Within DFT-PBEsol, the Ga_i[0] defect in monoclinic ordered In0.4Ga0.6Sb (Cm, no. 8) (30-atom supercell, referenced to the pure elements) (remark: doubtful: it relaxed to a cell whose proportions differ from the given one's by over 8%) is found to have a formation energy of 1.34 eV.
A freestanding sheet of orthorhombic ordered Sn0.5Ge0.5Se (Pmc21, no. 26) (2-layer) was studied in rev-vdW-DF2, where its mean nearest-neighbour distance equals 2.634 Å, its thickness d from the bottommost to the topmost atom equals 8.452 Å and its average layer-to-layer distance equals 5.629 Å.